Calculated properties

monoclinic HfO$_{2}$ (#14), barium substitutional on hafnium ($\mathrm{Ba_{Hf}}$), spin-polarized, total moment 0 μB at charge state 0 and 1 μB at charge state -1 by DFT-r2SCAN (remark: one charge is never the lowest (negative U); such values missed their lab check) → ħω_eff, charge state q = 0, along the 0/-1 configuration coordinate 40 meV, lattice relaxation energy in charge state -1, starting from the relaxed structure of charge state 0 3.70 eV, S$_{HR}$ in charge state -1, from the geometry of charge state 0 130, ħω_eff, charge state q = -1, along the 0/-1 configuration coordinate 26 meV